{"formula": "NiSi2", "sg": "Fm-3m", "case": "free-standing 1.55 nm thick (111) film, 15 atomic layers, both faces Si-terminated and cut 0.78 Å above the next Ni layer, 300 K, current along [1-21]", "xc": "DFT (r2SCAN)", "remark": "not checked against measurements", "ballistic conductance per unit width [G₀/nm]": 9.85, "ballistic conductance per unit cross-sectional area [×10¹⁵ S/m²]": 0.491, "bulk-normalized ballistic conductance per area": 0.859, "electrical conductivity normalized to the bulk value for the same constant relaxation time": 0.808}
{"formula": "molybdenum disilicide (MoSi2)", "sg": "I4/mmm, No. 139", "case": "freestanding 0.68-nm-thick (110)-oriented thin film, 3 atomic layers, 300 K, current along [1-1-1]", "xc": "RPBE on rescaled r²SCAN geometries", "remark": "not checked against measurements", "ballistic conductance per unit width [G₀/nm]": 5.36, "ballistic conductance per unit cross-sectional area [×10¹⁵ S/m²]": 0.606, "bulk-normalized ballistic conductance per area": 4.17, "electrical conductivity normalized to the bulk value for the same constant relaxation time": 2.71}
{"formula": "tungsten (W)", "sg": "Im-3m, No. 229", "case": "freestanding 0.45-nm-thick (110)-oriented thin film, 2 atomic layers, 300 K, current along [001]", "xc": "DFT (r2SCAN)", "remark": "not checked against measurements", "G_ball/W (ΔEF = -0.2 eV) [G₀/nm]": 8.48, "G_ball/W (ΔEF = -0.1 eV) [G₀/nm]": 8.76, "G_ball/W (ΔEF = +0.1 eV) [G₀/nm]": 8.74, "G_ball/W (ΔEF = +0.2 eV) [G₀/nm]": 8.84}
{"formula": "ruthenium aluminide (RuAl)", "sg": "Pm-3m, No. 221", "case": "freestanding 1.12-nm-thick (111)-oriented thin film, 13 atomic layers, both faces Al-terminated, with 6.5 Cl atoms/nm² adsorbed in an ordered layer on the top face, 300 K, current along [10-1]", "xc": "RPBE on rescaled r²SCAN geometries", "remark": "not checked against measurements", "G_ball/W (ΔEF = -0.2 eV) [G₀/nm]": 12.2, "G_ball/W (ΔEF = -0.1 eV) [G₀/nm]": 11.5, "G_ball/W (ΔEF = +0.1 eV) [G₀/nm]": 9.57, "G_ball/W (ΔEF = +0.2 eV) [G₀/nm]": 8.65}
{"formula": "CoSi2", "sg": "Fm-3m", "case": "free-standing 0.61 nm thick (111) film, 6 atomic layers, both faces Si-terminated and cut 0.77 Å above the next Co layer, with 8.2 F atoms/nm² adsorbed in an ordered layer on the top face, 300 K, current along [10-1]", "xc": "PBEsol on rescaled r²SCAN geometries", "remark": "not checked against measurements", "G_ball/W (ΔEF = -0.2 eV) [G₀/nm]": 5.66, "G_ball/W (ΔEF = -0.1 eV) [G₀/nm]": 4.96, "G_ball/W (ΔEF = +0.1 eV) [G₀/nm]": 4.85, "G_ball/W (ΔEF = +0.2 eV) [G₀/nm]": 5.36}
{"formula": "niobium metal (Nb)", "sg": "Im-3m, No. 229", "case": "freestanding 0.23-nm-thick (110)-oriented thin film, 1 atomic layer, 300 K, current along [001]", "xc": "PBEsol on rescaled r²SCAN geometries", "remark": "not checked against measurements", "ballistic conductance per unit width [G₀/nm]": 8.19, "ballistic conductance per unit cross-sectional area [×10¹⁵ S/m²]": 2.73, "bulk-normalized ballistic conductance per area": 1.38, "electrical conductivity normalized to the bulk value for the same constant relaxation time": 1.46}
{"formula": "zirconium mononitride (ZrN)", "sg": "Fm-3m, No. 225", "case": "freestanding 1.37-nm-thick (100)-oriented thin film, 6 atomic layers, 300 K, current along [011]", "xc": "DFT (r2SCAN)", "remark": "not checked against measurements", "G_ball/W (ΔEF = -0.2 eV) [G₀/nm]": 16.3, "G_ball/W (ΔEF = -0.1 eV) [G₀/nm]": 16.0, "G_ball/W (ΔEF = +0.1 eV) [G₀/nm]": 16.5, "G_ball/W (ΔEF = +0.2 eV) [G₀/nm]": 17.5}
{"formula": "ruthenium metal (Ru)", "sg": "P6_3/mmc, No. 194", "case": "freestanding 1.71-nm-thick (0001)-oriented thin film, 8 atomic layers, 300 K, current along [1-100]", "xc": "DFT (r2SCAN)", "remark": "not checked against measurements", "G_ball/W (ΔEF = -0.2 eV) [G₀/nm]": 34.1, "G_ball/W (ΔEF = -0.1 eV) [G₀/nm]": 33.4, "G_ball/W (ΔEF = +0.1 eV) [G₀/nm]": 33.1, "G_ball/W (ΔEF = +0.2 eV) [G₀/nm]": 34.2}
{"formula": "Al3Sc", "sg": "Pm-3m", "case": "free-standing 4.01 nm thick (111) film, 17 atomic layers, 300 K, current along [10-1]", "xc": "PBEsol on rescaled r²SCAN geometries", "remark": "not checked against measurements", "ballistic conductance per unit width [G₀/nm]": 21.1, "ballistic conductance per unit cross-sectional area [×10¹⁵ S/m²]": 0.409, "bulk-normalized ballistic conductance per area": 0.710, "electrical conductivity normalized to the bulk value for the same constant relaxation time": 0.496}
{"formula": "osmium (Os)", "sg": "P6_3/mmc, No. 194", "case": "freestanding 0.47-nm-thick (10-10)-oriented thin film, 4 atomic layers, both faces Os-terminated and cut 0.79 Å above the next layer, 300 K, current along [0001]", "xc": "DFT (r2SCAN)", "remark": "not checked against measurements", "ballistic conductance per unit width [G₀/nm]": 10.0, "ballistic conductance per unit cross-sectional area [×10¹⁵ S/m²]": 1.64, "bulk-normalized ballistic conductance per area": 1.14, "electrical conductivity normalized to the bulk value for the same constant relaxation time": 0.767}
{"formula": "vanadium disilicide (VSi2)", "sg": "P6_222, No. 180", "case": "freestanding 0.84-nm-thick (0001)-oriented thin film, 4 atomic layers, 300 K, current along [11-20]", "xc": "RPBE on rescaled r²SCAN geometries", "remark": "not checked against measurements", "ballistic conductance per unit width [G₀/nm]": 3.70, "ballistic conductance per unit cross-sectional area [×10¹⁵ S/m²]": 0.336, "bulk-normalized ballistic conductance per area": 0.806, "electrical conductivity normalized to the bulk value for the same constant relaxation time": 0.977, "majority-spin fraction of the ballistic conductance [%]": 37}
{"formula": "nickel monosilicide (NiSi)", "sg": "Pnma, No. 62", "case": "freestanding 1.67-nm-thick (001)-oriented thin film, 24 atomic layers, both faces Si-terminated and cut 0.59 Å above the next Ni layer, 300 K, current along [100]", "xc": "RPBE on rescaled r²SCAN geometries", "remark": "not checked against measurements; a slightly lower magnetic state may exist", "ballistic conductance per unit width [G₀/nm]": 10.5, "ballistic conductance per unit cross-sectional area [×10¹⁵ S/m²]": 0.480, "bulk-normalized ballistic conductance per area": 0.753, "electrical conductivity normalized to the bulk value for the same constant relaxation time": 0.562}